We ran r2SCAN+rVV10 on the band of the C-O stretch of CO bonded to Mo (the lower in wavenumber of 2 such; 4 modes per cell) at the reacting site after the step Mo(CO)6 → Mo(CO)5* + CO on alpha-cristobalite SiO2 (101) surface carrying 4.9 × 10¹⁴ single silanols/cm² (A_cell = 1.6 nm²) (remark: such values missed their lab check in r2SCAN+rVV10; the product may have lower forms) and found that its harmonic vibrational frequency (intensity-weighted average) is 1995 cm^-1 and its harmonic wavenumber ν̃ of the deuterated analogue (D instead of H) is 1995 cm^-1.
When the Cl interstitial (Cl_i) in cubic iridium (Ir) in Fm-3m, no. 225 is calculated with RPBE + defect scattering theory, the residual resistivity increase per at.% of defects, dilute limit is 5.55 μΩ cm per at.%.
When the reaction [C4H12NSi]H* + Hf(NMe2)4 → [C4H12NSi]Hf(NMe2)3* + HNMe2 (Hf(NMe2)4 = tetrakis(dimethylamido)hafnium) at a full inhibitor layer of bis(dimethylamino)dimethylsilane (bound by SiMe2(NMe2)2 + 2 H* → SiC4H13N* + C2H7N; 2.0 per nm²), less one molecule per cell, on amorphous WO3, OH coverage 4.1 nm⁻² (native WOx model) (surface cell area 1.46 nm², p = 10 Pa) is calculated with transition-state theory on optB88-vdW//r2SCAN+rVV10 (remark: not checked against measurements; one patch of a glass that a learned potential made; with estimated vibrations), the Arrhenius parameter E_a for the rate constant from the adsorbed state at 250 °C is 0.94 eV, the base-10 logarithm of the unimolecular rate constant from the adsorbed state in s⁻¹ at 250 °C is 2.2, the log10 of the reverse rate constant in s⁻¹ at 250 °C is 5.5, the −k_B d ln k_des/d(1/T) of the gaseous product at 250 °C is 0.64 eV, the common logarithm of k_des in s⁻¹ for the volatile product at 250 °C is 9.3 and the lg of the reactive collision probability at the surface at 250 °C is -6.4.
When intact adsorbed TiI4 on hydroxylated α-Al2O3 (0001) facet with bridge-bonded OH at a surface concentration of 15.3/nm² (coverage = 0.73/nm2) is calculated with r2SCAN on r2SCAN+rVV10 geometries, the change in the vacuum energy level from the adsorbate-free to the adsorbate-covered surface is 1.92 eV.
We ran B3LYP-D4/C-PCM on the first transition state in the aqueous cleavage of the Si-O bond of Si(OH)3-OHf(OH)3 (a cluster model of a silicate of Hf) by acid hydrolysis with H3O⁺ (3 further explicit waters, etchant at 1 mol/L, associative path; at this point: Si-O forms) and found that its Si–O(leaving group) distance is 1.693 Å, its imaginary frequency (absolute value) is 149 cm^-1, its forming Si–O bond distance is 2.211 Å and its entering group–reaction centre–leaving group angle is 82 degrees.
When the gas-phase reaction Zr(N(CH3)2)3Cp → Zr(CH3NCH2)(N(CH3)2)Cp + HN(CH3)2 is calculated with PBE0-D3(BJ) (remark: the same calculation in ωB97M-V missed its lab check on main-group barriers; the saddle lies below the separated products), the ΔH‡_298 (single step) is 115.6 kJ/mol and the S(TS) − S(reactants) at 298 K and 1 bar, single step is -20 J/(mol K).
When the reaction Y-O + H2O → Y-OH + H-O of one molecule with one Y-O bond in Y2Si2O7 with an amorphous structure (at one representative 2.19 Å Y–O bond, attacked Y coordinated by 7 O, leaving O by 1 Si and 2 Y at 108° and 141° to that bond) is calculated with r2SCAN+rVV10 (remark: not checked against measurements; a learned potential made the glass; other bonds change too; the search is unsure in glasses with a metal), the energy of the pre-reaction complex relative to the gas-phase molecule and the bare glass is 0.29 eV.
We ran r²SCAN on vacancy-assisted Mo migration in cubic nickel monoaluminide (NiAl) in Pm-3m, no. 221 (substitutional on the Ni site, paired with V_Ni) (remark: this method missed its lab check; an upper bound) and found that its activation energy of diffusion at a fixed vacancy concentration is 2.71 eV.
When Cl-adsorbed Al(111) (θ = 7.3 Cl/nm², initially adsorbate-free surface) (A = 0.83 nm² per surface cell) is calculated with r2SCAN+rVV10 (remark: a rebuilt layer, which a real surface needn't reach), the mean Bader charge on the unmodified surface, lifted Al bonded to 4 added Cl is 0.01 e and the Bader charge after modification (mean), lifted surface Al bonded to 4 added Cl is 2.47 e.
When wurtzite-type AlN with magnesium substituted on 8.33% and zirconium on 8.33% of the cation sites ((0001) film, -2% biaxial strain, one Al40Mg4Zr4N48 SQS, single-domain) is calculated with DFT-LDA (remark: not checked against measurements), the piezoelectric stress coefficient e33 is 1.63 C/m², the piezoelectric stress coefficient e31 is -0.83 C/m², the piezoelectric stress coefficient e15 is -0.53 C/m² and the effective piezoelectric stress coefficient e31,f of a clamped film is -1.42 C/m².
When phosphorus at the coincidence-lattice interface of copper (111) with the nitrogen-terminated (111) face of TiN (areal solute density 1/0.66 nm⁻², commensurate 4:3 surface cells, θ = 30°, ε(TiN) = -2.4%, -2.4%) is calculated with r²SCAN (remark: this method missed its lab check; an idealized interface, with no sites tried inside the TiN), the change in ideal work of separation per segregant atom, Rice-Wang thermodynamic model, segregant on the TiN fracture surface (negative if embrittling) is -1.75 eV and the W_sep(segregated) − W_sep(clean) per unit area, solute on the TiN fracture surface is -0.42 J/m².
We ran PBE0-D3(BJ)/SMD//B3LYP-D4 on the aqueous oxidation of the Si-Si bond of Si(SiH3)F2-SiH3 (a cluster model of silicon) by H2O2 with HF (3 further explicit waters, etchant at 1 mol/L, its parts already together, multistep oxidation) (remark: this method missed its lab check; the change with temperature is unreliable) and found that its base-10 logarithm of the per-bond Eyring rate in s⁻¹ at 80 °C and a pre-associated etchant concentration of 1 mol L⁻¹ is 3.1.
We ran PBE0-D3(BJ)//ωB97X-D3(BJ) on the reactant complex of the gas-phase reaction MoH2Cp2 + Si(OH)(OSiH3)3 → MoHCp2(OH) + SiH(OSiH3)3 (singlet; second reactant: a molecular model of a lone silanol; surface modeled: silica) (remark: not checked against measurements) and found that its ΔH_298 with respect to the isolated reactants is -50.9 kJ/mol.
When the [Ni(C3H5NO2S)(H2O)3] species in an aqueous medium (octahedral, triplet, ligand bound by 1 amine N, 1 carboxyl O and 1 thiol S; ligand, in any protonation state: L-cysteinate) is calculated with B3LYP-D4/C-PCM with no outer waters, the highest harmonic frequency is 3828 cm^-1.
When the removal of one surface atom as SiF4(g) on β-phase Si3N4(0001) surface carrying 6.0 fluorine atoms and 6.0 NH groups per nm² on which 2.0 nitrogen atoms per nm² have then been exchanged for 3 F apiece (A = 1.50 nm² per surface cell) is calculated with rev-vdW-DF2//r2SCAN+rVV10 (remark: not checked against measurements; a rebuilt layer, which a real surface needn't reach; an upper bound), the lowest removal energy found among the sites, with any ligands supplied by the surface is 3.47 eV.
We ran r2SCAN+rVV10 on Au single atom on suspended monolayer h-BN with a single V_N defect (adsorption site on approach from below) and found that its QTAIM charge of Au is -0.55 e, its Hirshfeld-partitioned spin magnetization on Au is 0.00 μ_B, its N↑ − N↓ is 0 μ_B and its nearest-neighbour Au–B distance is 2.07 Å.
We ran optB88-vdW//rev-vdW-DF2 on RhF4 adsorption on Si-terminated MnP-type RhSi(011), axes ordered b < a < c (remark: the same calculation in rev-vdW-DF2 missed its lab check on binding energies) and found that its adsorption free energy in the harmonic approximation at 200 °C and 10 Pa is -4.65 eV, its adsorption free energy in the harmonic approximation at 300 °C and 10 Pa is -4.37 eV and its adsorption free energy in the harmonic approximation at 400 °C and 10 Pa is -4.10 eV.
When the gas-phase dissociative electron attachment e⁻ + WCl5(OiPr) → WCl5 + OiPr⁻ is calculated with B2GP-PLYP-D3(BJ)//ωB97X-D3(BJ) (remark: not checked against measurements), the 0 K thermochemical threshold energy is 1.51 eV.
We ran RPBE on rescaled r2SCAN geometries on a freestanding [001]-oriented nanowire, 0.42 nm in diameter, of orthorhombic iridium monosilicide (IrSi) in Pnma, no. 62 (6 atoms/cell, cell formula Ir3Si3) (remark: partly reconstructed from the ideal cut) and found that its largest local magnetic moment on any atom is 0.34 μ_B, its minimum local magnetic moment (negative if antiparallel to the largest) is 0.01 μ_B and its net total of the atom-resolved magnetic moments (6-atom cell) is 0.71 μ_B.
When butanethiol adsorbed on Cu2O(100) slab with 5.6 bridge-bonded OH per nm² (native Cu oxide model) (slab cell with a surface area of 1.43 nm²) is calculated with r2SCAN+rVV10, the d(S_ads–H_surf), shortest is 2.30 Å, the d(H_ads–O_surf), shortest is 2.15 Å and the net charge of the adsorbed molecule by Bader charge analysis is 0.01 e.
When a C atom (bonded to 2 H, C and Zn, and to Mo of the surface) of intact adsorbed ZnEt2 on adsorbate-free Mo (110) facet (coverage = 0.89/nm2) is calculated with PBEsol ΔSCF on r2SCAN+rVV10 geometries (remark: its lab check passed, but had no case like this; at best metastable, as a reacted form is lower), the C 1s XPS peak position on a Fermi-referenced binding-energy scale calibrated with one measured line is 283.90 eV.
When a vacuum-separated ZrO2 (101) slab containing 8 cation planes and constructed from the non-centrosymmetric orthorhombic structure (space group Pca2_1) (polar along c, each face carrying 3 HCl per 37 Å² surface cell) is calculated with r2SCAN+rVV10 (remark: not checked against measurements; it may have no barrier to the lower form; only metastable), the mean Bader charge of the cations in cation layer 7 from the face the polarization points toward is 2.70 e and the mean Bader charge of the cations in cation layer 8 from the face the polarization points toward is 2.62 e.
We ran HSE06 on r2SCAN geometries on a Ga atom (bonded to 5 O; 3.95 Å from the defect) at an O vacancy (charge 0; the missing O was bonded to 2 In and 2 Ga; nearest metals Ga at 1.5 Å, In at 1.9 Å, In at 2.3 Å, Ga at 2.5 Å and Ga at 3.4 Å) in In-Ga-O in the amorphous phase (In:Ga at. ratio 1:2) (remark: such values missed their lab check; a learned potential made the glass) and found that its nuclear quadrupole coupling constant C_Q of ⁷¹Ga is 14.6 MHz.
When one impact of a neutral 15 eV He atom on uncovered W(100) substrate (incident along the normal, on a line that passes 0.90 Å from W at the top and 1.31 Å from W 1.5 Å below the top, slab at 0 K) is calculated with r2SCAN molecular dynamics (remark: not checked against measurements; one trajectory, not a mean), the number of slab bonds that remain broken is 0.00.